| crystal | method | remark | harmonic free energy of adsorption at 10 Pa and 200 °C [eV] | harmonic free energy of adsorption at 10 Pa and 300 °C [eV] | harmonic free energy of adsorption at 10 Pa and 400 °C [eV] |
|---|---|---|---|---|---|
| C₂H₄ adsorbed on the Mo (110) facet | r2SCAN+rVV10//rev-vdW-DF2 | the same calculation in rev-vdW-DF2 missed its lab check on binding energies | -0.85 | -0.59 | -0.34 |
| I(ads) on tetragonal MoSi₂(112), Si-terminated | r2SCAN+rVV10//rev-vdW-DF2 | the same calculation in rev-vdW-DF2 missed its lab check on binding energies | -1.80 | -1.60 | -1.40 |